Simulation summary

We ran DFT-HSE06 on SrMgAg2In2 (P-3m1) and found that its density of states N(E) averaged over approximately E_F ± 0.2 eV is 0.371 states/eV per atom.
We ran LDA+SOC on RhNb2Ta3 (P4/mmm) and found that its density of states N(E) averaged over approximately E_F ± 0.2 eV is 0.813 states/eV per atom.